First-principles data

Pnma Sr2Si(100)/R-3c Al2O3(01-12) interface by r2SCAN+rVV10 → ideal work of separation 0.990 J/m2, shortest film–substrate distance 2.36 Å, interfacial dipole shift -1.25 eV
P4/nmm LaOF(001)/F-43m GaSb(100) interface by r2SCAN+rVV10 → ideal work of separation 0.675 J/m2, shortest film–substrate distance 2.07 Å, interfacial dipole shift -1.56 eV
F-43m BeTe(110)/Fd-3m Si(100) interface, fit 4 by r2SCAN+rVV10 → ideal work of separation 1.18 J/m2, shortest film–substrate distance 2.21 Å, interfacial dipole shift -0.448 eV
P2_1/c As2Se3(010)/Fm-3m PbF2(110) interface by r2SCAN+rVV10 → ideal work of separation 0.369 J/m2, shortest film–substrate distance 3.03 Å, interfacial dipole shift 0.0997 eV
Fm-3m Al(111)/Pm-3m NbIr3(111) interface by r2SCAN+rVV10 → ideal work of separation 4.97 J/m2, shortest film–substrate distance 2.54 Å, contact potential difference Φ(Al) − Φ(NbIr3) -1.31 eV
Fd-3m ZnFe2O4(100)/Fm-3m SrS(100) interface by r2SCAN+rVV10 → ideal work of separation 1.25 J/m2, shortest film–substrate distance 2.35 Å, interfacial dipole shift 1.75 eV
P2_1/m Bi2In4S9(001)/Fd-3m Ge(110) interface by r2SCAN+rVV10 → ideal work of separation 1.33 J/m2, shortest film–substrate distance 2.22 Å, interfacial dipole shift -0.319 eV
Pnma PdSi(101)/P4/nmm Ta2Se(001) interface by r2SCAN+rVV10 → ideal work of separation 0.781 J/m2, shortest film–substrate distance 2.68 Å, contact potential difference Φ(PdSi) − Φ(Ta2Se) 1.12 eV
R3m MoS2(0001)/P-3m1 Ge2As2Te5(0001) interface by r2SCAN+rVV10 → ideal work of separation 0.299 J/m2, shortest film–substrate distance 3.56 Å, interfacial dipole shift 0.163 eV
P-4m2 InGaAs2(001) [zincblende (100)]/I4_1/a BaWO4(001) interface by r2SCAN+rVV10 → ideal work of separation 0.728 J/m2, shortest film–substrate distance 2.10 Å, interfacial dipole shift 1.35 eV
P2_1/c Ba3As14(011)/P6_3/mmc WSe2(0001) interface by r2SCAN+rVV10 → ideal work of separation 0.0220 J/m2, shortest film–substrate distance 3.16 Å, interfacial dipole shift -0.402 eV
Pm-3m FeNi3(100)/I4/mcm W5Si3(100) interface by r2SCAN+rVV10 → ideal work of separation 3.68 J/m2, shortest film–substrate distance 2.39 Å, contact potential difference Φ(FeNi3) − Φ(W5Si3) 0.468 eV
Pa-3 SrN2O6(100) on Amm2 BaTiO3(100) by r2SCAN+rVV10 → ideal work of separation 0.655 J/m2, shortest film–substrate distance 2.09 Å, interfacial dipole shift 0.776 eV
Fm-3m MnS(100)/P4_12_12 TeO2(100) interface by r2SCAN+rVV10 → ideal work of separation 0.374 J/m2, shortest film–substrate distance 2.03 Å, interfacial dipole shift 0.677 eV
P6_3/mmc Cd(0001)/Fd-3m C(111) interface by r2SCAN+rVV10 (remark: this method failed a lab check: work of separation) → ideal work of separation 0.731 J/m2
Fm-3m TiN(100)/Pca2_1 PtGeSe(010) interface by r2SCAN+rVV10 (remark: this method failed a lab check: work of separation) → ideal work of separation 1.23 J/m2
Imma BaAg2(011)/Fm-3m TiN(100) interface, fit 2 by r2SCAN+rVV10 → ideal work of separation 0.829 J/m2, shortest film–substrate distance 2.58 Å, contact potential difference Φ(BaAg2) − Φ(TiN) -0.478 eV
I-43d Cu15Si4(100) on Fm-3m TaN(100) by r2SCAN+rVV10 → ideal work of separation 2.17 J/m2, shortest film–substrate distance 2.04 Å, contact potential difference Φ(Cu15Si4) − Φ(TaN) 1.67 eV
Mo(110)–Sn-terminated Zr2SnC(0001) (211 MAX type) interface by r2SCAN+rVV10 → ideal work of separation 3.58 J/m2, work of adhesion (limited to the metal's work of cohesion) 3.58 J/m2, angle of contact 86.4 degrees, interface distance d_int 2.34 Å
Pm-3m CoGa(110) on Pm-3m LaMg(110) by r2SCAN+rVV10 → ideal work of separation 2.69 J/m2, shortest film–substrate distance 2.54 Å, contact potential difference Φ(CoGa) − Φ(LaMg) 1.63 eV
Cmce Ga(001)/P6_3/mmc Dy(10-10) interface by r2SCAN+rVV10 → ideal work of separation 2.62 J/m2, shortest film–substrate distance 2.85 Å, contact potential difference Φ(Ga) − Φ(Dy) 0.732 eV
Pnma GeS(100) on P21/c Bi2O3(010), fit 2 by r2SCAN+rVV10 → ideal work of separation 0.381 J/m2, shortest film–substrate distance 1.88 Å, interfacial dipole shift 1.23 eV
Fm-3m Ni(100)/I4/mcm W2B(001) interface by r2SCAN+rVV10 → ideal work of separation 6.51 J/m2, shortest film–substrate distance 2.10 Å, contact potential difference Φ(Ni) − Φ(W2B) -0.0796 eV
Fm-3m Cu(110)/C2/m MgV2O6(10-1) interface, fit 4 by r2SCAN+rVV10 (remark: this method failed a lab check: work of separation) → ideal work of separation 1.06 J/m2
Pnma SnS(100)/P6_3/mmc CaIn2P2(10-10) interface by r2SCAN+rVV10 → ideal work of separation 0.411 J/m2, shortest film–substrate distance 2.79 Å, interfacial dipole shift -0.120 eV
P4/nmm Ta2Se(001)/P2/c NiWO4(010) interface by r2SCAN+rVV10 (remark: this method failed a lab check: work of separation) → ideal work of separation 0.606 J/m2
C2/m TaSb2(20-1) on F-43m CdSe(110) by r2SCAN+rVV10 (remark: this method failed a lab check: work of separation) → ideal work of separation 0.452 J/m2
R-3m Bi2Te3(0001) on Pmc21 AlGaN2(100) [wurtzite (11-20)] by r2SCAN+rVV10 → ideal work of separation 0.448 J/m2, shortest film–substrate distance 2.88 Å, interfacial dipole shift -0.499 eV
I-42m Cu2HgSiTe4(001)/P4_2/nmc HgI2(001) interface by r2SCAN+rVV10 → ideal work of separation 0.336 J/m2, shortest film–substrate distance 2.81 Å, interfacial dipole shift 0.264 eV
Pt(111)–LiF(110) (rock salt type) interface by r2SCAN+rVV10 (remark: this method failed a lab check: a work of adhesion's change between two substrates) → ideal work of separation 0.590 J/m2, work of adhesion (limited to the metal's work of cohesion) 0.592 J/m2, angle of contact 136 degrees
I4/mmm Sr2TiO4(001)/P4mm BaTiO3(100) interface by r2SCAN+rVV10 → ideal work of separation 3.09 J/m2, shortest film–substrate distance 1.92 Å, interfacial dipole shift -2.82 eV
Fm-3m YSb(100)/Fm-3m LaSe(100) interface by r2SCAN+rVV10 → ideal work of separation 1.48 J/m2, shortest film–substrate distance 3.03 Å, contact potential difference Φ(YSb) − Φ(LaSe) 1.75 eV